With rev-vdW-DF2, we obtain for solid Ni(C14H14) (C14H14 has SMILES C(=CCc1cc[cH-]c1)Cc1cc[cH-]c1) (molecular crystal, space group P21/c, 8 formula units per primitive cell) a density of 1.548 g/cm³ and a lattice constant along the unique axis of 14.773 Å.

Calculations on a surface Pt atom (bonded to 9 Pt, and to Cl and Hf of the adsorbate; 0.1 Å above the adsorbate-free surface's top heavy atom) beside intact adsorbed HfCl4 on bare Pt(111) (coverage 0.94 per nm²) with r2SCAN on r2SCAN+rVV10 geometries yield a Bader charge of Pt (ground state) of -0.06 e and a Bader charge of Pt (with the core hole, counting its charge) of 0.01 e.